DFT results

formula	symmetry	case	theory	remark	result
clean Cu(111) vs. amorphous SiO$_{2}$ with 4.1 OH/nm²	-	initial uptake of tetrakis(dimethylamido)hafnium after the inhibitor methanesulfonic acid (100 Pa; a layer with a one-molecule gap in each cell wherever it stays), gas-phase precursor at a pressure of 10 Pa	transition-state theory on optB88-vdW//r²SCAN+rVV10 (no better than guessing on published processes)	r2SCAN+rVV10 missed its lab check on sticking probabilities; first steps on ideal surfaces, not a film's selectivity; one patch of a glass that a learned potential made; the slab has a lower form; this approach missed its lab check on selectivity; uptake on Cu(111) is rough; uptake on SiO2 is rough	base-10 logarithm of the uptake rate on Cu(111) relative to SiO$_{2}$ at 150 °C 0.0; base-10 logarithm of the uptake rate on Cu(111) relative to SiO$_{2}$ at 250 °C 0.4
OH adsorbed on Rh(111) with an O precoverage of 6.0 nm⁻²	-	slab cell with a surface area of 1.01 nm²	RPBE//rev-vdW-DF2	the same calculation in rev-vdW-DF2 missed its lab check on clean surfaces	ΔE$_{form}$ (ref. H$_{2}$O(g) and H$_{2}$(g)) 0.78 eV; ΔE$_{ads}$ relative to the clean surface (positive = weaker adsorption) 0.25 eV
bare MgO(100)	-	Si atom (bonded to 3 C and Cl) of intact adsorbed SiMe3Cl, coverage 0.71 per nm²	r²SCAN ΔSCF on r²SCAN+rVV10 geometries	its lab check passed, but had no case like this; at best metastable, as a reacted form is lower	Si 2p3/2 BE (vs. E$_{vac}$ of the adsorbate-free surface, one-point calibration to experiment) 106.46 eV
amorphous SiO$_{2}$ with 4.1 OH per 100 Å² of surface	-	reaction O-H* + Mo(C6H6)2 → O-Mo(C6H6)(C6H6·H)* at a full inhibitor layer of (dimethylamino)trimethylsilane (bound by SiMe3(NMe2) + H* → SiC3H9* + C2H7N; 2.8 per nm²), 1.45 nm² supercell, gas pressure 10 Pa	transition-state theory on ωB97M-V//r²SCAN+rVV10	not checked against measurements; a spectator ligand has slipped on or left its metal; a structure isn't fully relaxed; one patch of a glass that a learned potential made; the slab has a lower form; with estimated vibrations	log10(r$_{fwd}$ / s⁻¹) per site at 250 °C, reverse reaction neglected -28.4
indium mononitride (InN)	-	point defect P$_\text{In}$	HSE06 + a hydrogenic model with r²SCAN's band mass	an unsure finite-size correction; this method missed its lab check	(2+/+) defect level above the top of the valence band 0.66 eV; (2+/+) defect level below the bottom of the conduction band 0.02 eV; (+/0) defect level above the top of the valence band 0.68 eV; (+/0) defect level below the bottom of the conduction band 0.00 eV
tetragonal (P42/nmc) HfO2 with Al on 6.25% of the cation sites and compensating vacancies on 1.56% of the O sites	-	clamped to the polar phase's (001) plane at -3% biaxial strain, in its own lowest orientation, one quasi-random Hf30Al2O63 cell	r²SCAN+rVV10	not checked against measurements; the tetragonal cell is distorted, and is tetragonal only on average	mean optical dielectric constant 4.63
amorphous InGaZnO4 of low density (5.24 g/cm³)	-	O atom (bonded to 2 In and 2 Zn; 3.00 Å from the defect) at an O vacancy holding one H (charge -1; as H on metal; the missing O was bonded to 1 In, 1 Ga and 1 Zn; nearest metals In at 1.5 Å, Ga at 1.7 Å, Zn at 1.9 Å, Zn at 3.4 Å and Zn at 3.4 Å)	r2SCAN meta-GGA	such values missed their lab check; a learned potential made the glass; metals trap two of the electrons, and in HSE06 such forms are almost never as stable as charge +1; the sign means little, as η is near 1	nuclear quadrupole coupling constant C_Q of ¹⁷O 4.03 MHz; asymmetry parameter η of the electric field gradient tensor 0.90
formation of acac_ads and H_ads from Hacac_ads on the Mo(110) slab	-	Hacac: acetylacetone (enol), acac: acetylacetonate	RPBE//rev-vdW-DF2	not checked against measurements	reaction energy at infinite separation of the adsorbed species -1.26 eV
zinc- and zirconium-codoped wurtzite GaN, with 16.7% and 16.7% of cation sites occupied, respectively	-	(0001) film, -2% biaxial strain, one Ga$_{32}$Zn$_{8}$Zr$_{8}$N$_{48}$ SQS	r²SCAN+rVV10	this method missed its lab check	ion-clamped dielectric constant perpendicular to c 6.05; ε$_{∞}$ parallel to c 6.30
polar orthorhombic ZrO$_{2}$ with Ce substituting for 6.25% of the cations	-	(111)-oriented film, ε = +2% (biaxial), one Zr$_{30}$Ce$_{2}$O$_{64}$ special quasirandom structure, monodomain, x1 along the long cell axis, x3 along P referenced to fluorite	r2SCAN meta-GGA	not checked against measurements	piezoelectric strain coefficient d$_{33}$,f of a clamped thin film, normal to the film plane -1.53 pm/V
polar orthorhombic (Pca21) HfO2 with Ta on 6.25% of the cation sites and N on 3.12% of the anion sites	-	stress-free, one quasi-random Hf30Ta2O62N2 cell, uniform polarization reversal through the tetragonal structure	r2SCAN meta-GGA	the same calculation in r2SCAN+rVV10 missed its lab check; the tetragonal structure is distorted; real films switch at far lower fields	intrinsic coercive field from the maximum slope of the switching path, forward 15.7 MV/cm; E$_{c}$ (intrinsic, max. path slope, backward) 20.1 MV/cm
EtCp* + O* → cyclo[C(CHCH$_{3}$)CHCHCHCH]* + OH* on Ir(111)	-	-	r²SCAN+rVV10//rev-vdW-DF2	not checked against measurements	reaction energy at infinite separation of the adsorbed species -0.40 eV
Nb(110) at a terrace loading of 3.3 Br/nm²	-	etch step *NbBr3 + *Br → NbBr4(g) (the Nb is an adatom, and takes Br from the terrace), 1.23 nm² slab cell	rev-vdW-DF2//r²SCAN+rVV10	not checked against measurements; other bonds change too; the open-shell product is less sure	ΔE$_{r}$ for forming the separated products 5.75 eV; desorption energy of the product molecule 5.43 eV; energy to desorb the gaseous product from its lowest-energy adsorbed form found 5.66 eV
the Σ3 (33-1)/(1 1 13)[1-10] asymmetric tilt grain boundary in fcc Cu	-	-	r2SCAN meta-GGA	not checked against measurements	separation energy 3.09 J/m^2
interstitial H in amorphous In-W oxide (In:W = 14:1)	-	charge -1, as a hydroxyl whose O is bonded to In at 2.20 Å, In at 2.26 Å, In at 2.31 Å, with the next O 2.35 Å from H	r2SCAN meta-GGA	a learned potential made the glass; this method's wavenumbers just missed their lab check	calculated harmonic O-H stretch frequency 3647 cm-1; bond length d(O-H) 0.970 angstrom; QTAIM charge of H 0.56 e
gas-phase dissociation InMe2(NEt2) → InMe(NEt2) + CH3	-	-	B2GP-PLYP-D3(BJ)//ωB97X-D3(BJ)	not checked against measurements	energy required to break the bond at T = 0 K 2.64 eV
clean Ru(0001) surface	-	reaction Ru(EtCp)(dmpd) → C14H19Ru* + H* (by C-H scission; Ru(EtCp)(dmpd) = (2,4-dimethylpentadienyl)(ethylcyclopentadienyl)ruthenium) at a full inhibitor layer of bis(dimethylamino)dimethylsilane (bound by SiMe2(NMe2)2 → SiC6H17N2* + ½ H2; 1.9 per nm²), less one molecule per cell,, in-plane cell area 1.57 nm²	r²SCAN+rVV10	not checked against measurements	adsorbed-product state energy with respect to the isolated reactants -1.81 eV
NH$_{3}$-induced Si–Si bond scission in the silicon model cluster Si(SiH$_{3}$)$_{2}$(OH)–SiH$_{3}$ in the aqueous phase	-	3 extra explicit H2O, [etchant] = 1 M, direct route, no adduct	ωB97M-V/C-PCM//B3LYP-D4	this method missed its lab check	largest free energy barrier at 25 °C measured from the reactants or any preceding minimum 121.4 kJ/mol; lg(k/s⁻¹) per bond from Eyring theory at 25 °C and c(etchant) = 1 mol/L -8.5
Al$_{0.75}$Sc$_{0.25}$N in the flat-layer P6_3/mmc-type hexagonal structure (planarity imposed), 16.7% of cation sites occupied by Y	-	Al$_{28}$Sc$_{12}$Y$_{8}$N$_{48}$ SQS supercell, one configuration, coherent with wurtzite (0001) at +3% biaxial strain	r²SCAN+rVV10	-	ECN(N) 4.0; average first-shell bond length of N 2.011 angstrom
cubic trimolybdenum silicide (Mo$_{3}$Si)	#223	point defect V$_\text{Si}$	RPBE + dilute-defect thermodynamics	the same calculation in r2SCAN missed its lab check on diffusion in compounds	apparent activation energy of defect formation at 300 °C in the perfectly stoichiometric compound 2.82 eV; Arrhenius formation energy at 300 °C in Mo-rich material (0.2 at.% excess Mo) 1.53 eV; Arrhenius formation energy at 300 °C in Si-rich material (0.2 at.% excess Si) 4.10 eV
V_O containing one H in amorphous In_3Ga_1Zn_2O_x	-	E$_{F}$ − E$_{CBM}$ = 0, vs. ½O$_{2}$ and ½H$_{2}$	r2SCAN meta-GGA	a learned potential made the glass; not checked against measurements	standard deviation of the defect formation energy across sites (q = +1) 0.25 eV
CH$_{4}$/fluorinated m-HfO$_{2}$($\bar{1}$11) (18.3 F nm⁻²)	-	intact molecule, surface coverage 0.76 nm^-2	rev-vdW-DF2//r²SCAN+rVV10	not checked against measurements; the surface is metastable, as it has a lower form	adsorption energy (negative if bound) -0.13 eV
conversion of [In(OH)$_{3}$(NH$_{2}$)]⁻ and HF to [InF(OH)$_{3}$]⁻ and NH$_{3}$ in water	-	in pure water, 1 M undissociated molecules, continuum solvation only	r²SCAN-D4/SMD//B3LYP-D4	checked against only a few measurements; the continuum hydrates HF too weakly; continuum solvation is poor at so high a charge	ΔG$_{rxn}$ at 25 °C -100.1 kJ/mol
free-standing (100) slab of polar orthorhombic (Pca21) ZrO$_{2}$ with 6 cation layers	-	polar axis c, 1×2 cell, bare, doped with 1 Ge for Zr per 51 Å² cell, dopants in the middle layers	r²SCAN+rVV10	not checked against measurements; includes the doped film's leaving its phase	mean effective co-ordination number of germanium 4.0; average length of the bonds formed by germanium 1.787 angstrom; mean QTAIM charge of Ge 2.45 e; bond-vector change averaged over bonds far from the dopants 0.27 angstrom
mono-H-terminated Si(100)-(2×1) (one H bonded to each dimer atom)	-	etch step (*Si)2(*SiH)SiH + HCl(g) → (*Si)2SiHCl + *SiH2 (HCl breaking the Si-Si dimer bond), 1.18 nm² slab cell	transition-state theory on ωB97M-V//r²SCAN+rVV10 with a CCSD(T) cluster correction	r2SCAN+rVV10 missed its lab check on barriers	lg(r/s⁻¹) per free surface site at 25 °C, starting from the gas at a pressure of 1 Torr -21.1; lg(r/s⁻¹) per free surface site at 250 °C, starting from the gas at a pressure of 1 Torr -10.7; lg(r/s⁻¹) per free surface site at 600 °C, starting from the gas at a pressure of 1 Torr -5.0; log10 of the surface reaction rate constant in s⁻¹ at 25 °C, from the adsorbed state -15.0
AlH(CH3CH(CH3)O) adsorbed on Al-terminated γ-TiAl(110)	-	-	RPBE//rev-vdW-DF2	the same calculation in rev-vdW-DF2 missed its lab check	formation energy w.r.t. Al(s) + CH$_{4}$(g) + H$_{2}$O(g) + H$_{2}$(g) 1.21 eV
Pca2₁ HfO$_{2}$ with 6.25% Ca on cation sites, compensated by vacancies on 3.12% of O sites	-	(001)-oriented film, ε = 0% (biaxial), one Hf$_{30}$Ca$_{2}$O$_{62}$ special quasirandom structure, monodomain, x1 along the long cell axis, x3 along P referenced to fluorite	DFT (PBEsol)	not checked against measurements	piezoelectric constant e$_{33}$ -1.11 C m⁻²; piezoelectric constant e$_{31}$ -1.11 C m⁻²; piezoelectric constant e$_{32}$ -1.35 C m⁻²; piezoelectric constant e$_{15}$ -0.18 C m⁻²; piezoelectric constant e$_{24}$ 0.56 C m⁻²
first-order saddle point on the gas-phase ligand-exchange pathway from SiH$_{2}$Cl$_{2}$ + AlI$_{3}$ to SiHCl$_{2}$I + AlHI$_{2}$	-	singlet PES	ωB97X-D3(BJ)	-	interatomic distance R(Si-H) of the cleaving bond 1.93 angstrom; Mayer bond order of the breaking Si–H bond 0.29; interatomic distance R(Al-I) of the cleaving bond 2.65 angstrom; Mayer bond order of the breaking Al–I bond 0.59; incipient Si–I bond distance 2.52 angstrom; Mayer bond order (MBO) of the Si–I bond being formed 0.92
In-Ga-O in the amorphous phase (In:Ga at. ratio 1:2)	-	O atom (neighbours Ga at 1.96 Å (which has 6 O), Ga at 1.98 Å (5 O), In at 2.18 Å (6 O), In at 2.26 Å (5 O)), quenched sample no. 1, free of defects	HSE06 ΔSCF on r²SCAN geometries	not checked against measurements; a learned potential made the glass	core-electron binding energy shift ΔCEBE of O 1s from the O mean in the defect-free film 0.18 eV
indium monophosphide (InP)	-	point defect F$_\text{P}$, neutral charge state, relaxed off-site F, interstitial-vacancy-like configuration	HSE06 (partly with r²SCAN force constants) + T-matrix	not checked against measurements; rough, as an atom is too loosely held to be harmonic	phonon frequency at the scattering resonance 3.1 THz
gallium mononitride (GaN)	-	point defect Ti$_\text{i}$, spin state with total moment 1 μB for defect charge +3 and 2 μB for defect charge +2	r2SCAN meta-GGA	such energies were too low in their lab check	vertical photoionisation energy for electron release from charge state +2 1.71 eV; vertical optical emission energy, defect to valence band, charge +2 before capture 0.65 eV
aluminium nitride (AlN)	-	V$_\text{N}$–B$_\text{Al}$ pair, lowest formation energy configuration for each q	r2SCAN meta-GGA	not checked against measurements	lowest eigenvalue of the elastic dipole tensor in charge state 0 (positive for lattice expansion) -16.6 eV; intermediate eigenvalue of the elastic dipole tensor in charge state 0 (positive for lattice expansion) -15.8 eV; elastic dipole tensor, max. principal value (q = 0, > 0 for expansion) -0.6 eV